Q: What does GGA-PBEsol give for Re₂IrNi₃Ga₂ [P-4m2]?
A: The theoretical density is 14.36 g/cm3, the average nearest-neighbor distance is 2.564 Å, the unit-cell parameter a is 3.740 Å, the length of lattice vector c is 7.280 Å and the mean distance d_avg of the 12 nearest atoms from the Re site is 2.622 Å.

Task: estimate the RS-DDH result for CsAgF₆ [R-3].
Answer: calculated lowest direct bandgap 6.144 eV

Task: estimate the LAK result for thortveitite (Sc₂Si₂O₇).
Answer: effective mass of electrons 1.98 m_e

Q: What does r2SCAN+rVV10 give for SnSeS [P3m1] (remark: doubtful: it includes the strain energy of another functional's geometry)?
A: The E_f is -0.51 eV per atom.

Q: What does vdW-DF-cx give for BaMn₂In₂ [I4/mmm]?
A: The E_f is 0.18 eV per atom.

Task: estimate the TM result for IrRu₇ [Fm-3m] (+0.75% shear deformation between [110] and [001]).
Answer: mean density of states in a window of roughly ±0.2 eV centred on EF 1.002 states/eV per atom

Task: estimate the WC result for Ni₃AlGa₂ [P4/mmm] (under 2.5 GPa).
Answer: mean density of states in a window of roughly ±0.2 eV centred on EF 0.429 states/eV per atom

Task: estimate the SevenNet-0 (machine-learned potential) result for Co₆PdGe₄ [P3m1].
Answer: E_f -0.14 eV per atom

Task: estimate the PET-OMat-S (machine-learned potential) result for MgScIr4 [F-43m] (+1% uniaxial strain along [111]).
Answer: cell volume per atom 16.9 A^3/atom

Q: What does GGA-PBEsol give for ZrNbSi₂Bi₂ [P4mm]?
A: The E_f is -0.39 eV per atom.

Task: estimate the GGA-PBEsol result for Al₇PSb₆ [I-4m2].
Answer: frequency of the lowest Γ-point optical mode (negative values denote imaginary frequencies) 41.58 cm-1

Q: What does r²SCAN give for LaNiGe [P6₃/mmc]?
A: The cell volume per atom is 21.2 A^3/atom.